gaseous Ti(OMe)4(NHMe2), name: (dimethylamine)tetramethoxotitanium by ωB97X-D3(BJ) -> shortest center-to-ligand Ti-O distance 1.820 Å, max. central atom-ligand distance d(Ti-O) 1.833 Å, distance between Ti and N 2.324 Å, N-Ti-O bond angle (min.) 83 °, largest nitrogen–titanium–oxygen bond angle 179 °, smallest angle between two Ti–O bonds at the same Ti atom 95 °